Task: estimate the PET-OMat-S (machine-learned potential) result for YScAg₂ (Fm-3m).
Answer: longitudinal speed of sound in a polycrystal 3.804 km/s, transverse speed of sound in a polycrystal 1.755 km/s and elastic Debye temperature 209.2 K

Q: What does HSE06 give for MoOBr₂I₂ (C2/m) ((001) biaxial strain, ε = +1.5%)?
A: The theoretical band gap is 0.00 eV.

Q: What does GGA-PBEsol give for Lu₂Sc₂N₂O₃ (Cm)?
A: The mean electronic relative permittivity is 5.838 and the long-wavelength refractive index (mean over directions) is 2.416.

Task: estimate the DD-r2SCANH result for LaAlSe₂ (Pm).
Answer: theoretical band gap 0.75 eV

Task: estimate the optB88-vdW result for SrPt₃Ga₂ (P6/mmm).
Answer: formation energy -0.88 eV per atom

Task: estimate the HSE06 result for Ru₂NiGa (P4/mmm).
Answer: theoretical band gap 0.00 eV

Q: What does GGA-PBEsol give for Hg₄ZnSe₅ (R3m)?
A: The elastic constant C44 is 14.06 GPa, the Poisson's ratio (Hill average) is 0.366, the longitudinal speed of sound in a polycrystal is 3.119 km/s, the transverse speed of sound in a polycrystal is 1.432 km/s and the elastic Debye temperature is 158.9 K.

Task: estimate the rMS-RPBEl result for Sc₃O₄Br (P4/mmm).
Answer: electron effective mass 1.01 electron masses